When a polar o-phase (Pca21) Hf0.5Zr0.5O2 (001) layer between two grounded Ni (001) contacts (4 cation layers thick, ordered cation sublattice, fcc Ni matched to the film's in-plane cell, single-domain model with abrupt interfaces, polarization taken relative to cubic fluorite, P-tail interface) is calculated with r²SCAN+rVV10 (remark: not checked against measurements), the area-normalised count of contacts from film zirconium to electrode nickel is 11.4 per nm², the closest Zr(film)···Ni(electrode) contact is 2.89 Å and the average Zr(film)–Ni(electrode) bond length is 3.24 Å.